Calculated properties

When Rb3Ru2Cl9 [P63/mmc] is calculated with r2SCAN+rVV10, the energy separation ΔE to the next valence band is 0.00 eV.

We ran r2SCAN+U+rVV10 on AgCrCl6 [C2/m] and found that its saturation magnetisation μ_0M_s is 0.14 T and its P(EF) is 3 %.